Computed values

* wurtzite ZnO (P63mc), V on Zn's site, charge +3, no free-carrier scattering, 1e20 defects/cm³: PBEsol (partly with r2SCAN force constants) + T-matrix and Boltzmann transport (remark: the same calculation in r2SCAN missed its lab check on dopants that give free carriers) mean phonon-defect scattering rate τ⁻¹ at 1.5 THz from the mass perturbation V_M alone 0.048 ns⁻¹, mean phonon-defect scattering rate τ⁻¹ at 2 THz from the mass perturbation V_M alone 0.17 ns⁻¹, mean phonon-defect scattering rate τ⁻¹ at 3 THz from the mass perturbation V_M alone 2.3 ns⁻¹, mean phonon-defect scattering rate τ⁻¹ at 4 THz from the mass perturbation V_M alone 4.6 ns⁻¹
* amorphous In-Ga oxide (In:Ga = 2:1), Ga atom (bonded to 5 O; 3.83 Å from the defect) at an O vacancy holding two H (charge +2; as one H on metal and a hydroxyl; the missing O was bonded to 4 In; nearest metals In at 2.1 Å, In at 2.2 Å, In at 2.3 Å, In at 2.6 Å and In at 3.6 Å): r2SCAN (remark: not checked against measurements; a learned potential made the glass; without the cell's charged background, about 0.2 eV higher per unit of positive charge; with the core hole its sign may differ) Ga 1s binding energy shift without final-state effects, relative to the Ga average in the defect-free film -0.15 eV, ΔE_B(Ga 1s, initial state) with respect to the same site in the defect-free cell 0.06 eV
* 4H-SiC (P63mc), N on C's site next to a vacancy of Si, 4H polytype, charge -2, spin 1/2, on the hexagonal site of C and the quasi-cubic site of Si, about C1 symmetry, nucleus: C with 3 Si at 1.78 Å, 3.38 Å from the atom with the most spin: DD-PBE0 on HSE06 geometries isotropic ¹³C hyperfine coupling constant 17.1 MHz, dipolar ¹³C hyperfine coupling constant T (A∥ = a_iso + 2T) 7.14 MHz, net spin within the atom's Voronoi cell 0.076 electrons
* the reaction Ru(PhEt)(chd)* + O* → Ru(chd)* + cyclo[C(CH2CH3)(O)CHCHCHCHCH]* on Ru(0001), PhEt: ethylbenzene, chd: 1,3-cyclohexadiene: optB88-vdW//rev-vdW-DF2 (remark: this method puts whole depositions too far uphill) energy change of the surface reaction, each species adsorbed on its own -1.11 eV
* adsorbate-free W(110) surface, ordered monolayer of the carboxylic acid C12H24O3 (R-COOH → RCOO* + ½ H2, R = 11-hydroxyundecyl), 4.04 molecules per nm², 2 per cell: rev-vdW-DF2 (remark: this kind of calculation missed its lab check; such tilts were far too large) mean polar angle of the tail axes w.r.t. the surface normal 47.5 °
* monoclinic Ga₂O₃, vacancy on the gallium sublattice (VGa), charge +2, spin 3/2, on the Ga site with 4 O at a mean 1.84 Å, about C1 symmetry, nucleus: O with 2 Ga at 1.98 to 2.00 Å, with the most spin: r2SCAN on HSE06 geometries (remark: a lower, rearranged state exists; the state is in doubt; the ground state is unsure) eQV_zz/h at the ¹⁷O nucleus -14.4 MHz, net spin within the atom's Voronoi cell 0.921 electrons
* α-quartz SiO₂, substitutional boron impurity at the silicon site complexed with copper at an interstitial site (B_Si–Cuᵢ), charge -1, spin 1/2, about C2 symmetry, nucleus: Si with 4 O at 1.65 to 1.71 Å and 1 Cu at 2.34 Å, 2.34 Å from the atom with the most spin: PBEsol on HSE06 geometries (remark: this charge is never the stable one; the isotropic part lacks core polarization) Fermi-contact hyperfine coupling a for silicon-29 -246 MHz, silicon-29 dipolar hyperfine coupling constant (A∥ − A_iso)/2 -16.6 MHz
* amorphous InGaZnO₄ with a low mass density of 5.24 g cm⁻³, O atom (neighbours Ga at 1.83 Å (which has 4 O), Ga at 1.85 Å (4 O), Zn at 1.94 Å (4 O)), defect-free, quenched sample 6: r2SCAN (remark: not checked against measurements; a learned potential made the glass) O 1s binding energy shift without final-state effects, relative to the O average in the defect-free film -0.07 eV
* AlBrI₂* → AlBrI* + I* on the Al-terminated Al₃Ta(110) surface: RPBE//rev-vdW-DF2 (remark: this method puts whole depositions too far uphill) energy change of the surface reaction, each species adsorbed on its own 0.16 eV
* wurtzite AlN with substitutional Ca (2.08% of cations) and substitutional O (2.08% of anions), stress-free, one quasi-random Al47CaN47O cell, single domain: LDA (remark: the same calculation in r2SCAN+rVV10 missed its lab check) piezoelectric coefficient d33 6.5 pm/V, piezoelectric coefficient d31 -2.7 pm/V, piezoelectric coefficient d15 -3.3 pm/V, d33,f (clamped film, along c) 4.79 pm/V
* monoclinic HfO₂, substitutional scandium impurity at the hafnium site complexed with a substitutional silicon impurity at the hafnium site (ScHf–SiHf), charge -1, C1 symmetry, local vibrational mode: the 2nd highest of 2, mainly a stretch of O-Si: r2SCAN (remark: its lab check passed, but had no case like this; may lie within the host's longitudinal optical band) isotopic shift Δν in the harmonic approximation (³⁰Si relative to ²⁸Si at the Si atom of the defect) -6.2 cm^-1, harmonic wavenumber shift Δν for ¹⁸O-for-¹⁶O substitution at one oxygen atom 1.67 Å from the defect's silicon -22.9 cm^-1
* gas-phase dissociative ionization e⁻ + MoCl2(PMe3) → MoCl2⁺ + PMe3 + 2 e⁻: r2SCAN-D4//ωB97X-D3(BJ) (remark: not checked against measurements) reaction threshold energy from thermochemistry at 0 K 10.32 eV
* intermediate formed when Rh(CH₂CHCH₂)(CO)₂ undergoes gas-phase ligand exchange with SiH₂Cl₂ to yield RhCl(CO)₂ and SiH₂ClCH₂CHCH₂, singlet, whose only reacting bonds are the old Rh-C and the new Rh-Cl: PBE0-D3(BJ)//ωB97X-D3(BJ) (remark: not checked against measurements) H(298 K) − ΣH(free reactants, 298 K) 19.8 kJ mol⁻¹
* bare β-Si3N4(0001), C atom (in C2H3O; bonded to O and C, and to N of the surface) of reacted acetic acid (split into C2H3O (on N and Si) and OH (on Si)), coverage 0.67 per nm²: PBEsol ΔSCF on r2SCAN+rVV10 geometries (remark: its lab check passed, but had no case like this; the surface is metastable, as it has a lower form; other products may be lower; less sure, as electrons probably drifted into a level that the hole pulls down) carbon 1s ionisation energy referred to the adsorbate-free surface's vacuum level after calibration against a single measured line 293.73 eV
* amorphous In-Ga-Zn-O (In:Ga:Zn = 1:3:2), Ga atom (bonded to 4 O; 3.26 Å from the defect) at an O vacancy holding one H (charge +1; as H on metal; the missing O was bonded to 2 In and 1 Ga; nearest metals Ga at 1.8 Å, In at 2.1 Å, In at 2.2 Å, Ga at 3.1 Å and Ga at 3.2 Å): r2SCAN (remark: not checked against measurements; a learned potential made the glass; without the cell's charged background, about 0.2 eV higher per unit of positive charge; with the core hole its sign may differ) Ga 1s binding energy shift without final-state effects, relative to the Ga average in the defect-free film 0.18 eV, ΔE_B(Ga 1s, initial state) with respect to the same site in the defect-free cell 0.26 eV
* surface reaction N₂H₄(ads) → 2 NH₂(ads) on Mo(110) with 1.7 preadsorbed Cp ligands per nm², 1.75 nm² cell: rev-vdW-DF2 (remark: this method missed its lab check on clean surfaces' barriers; any barrier to entering the layer is left out) transition-state energy referenced to the vapor-phase reactant -1.20 eV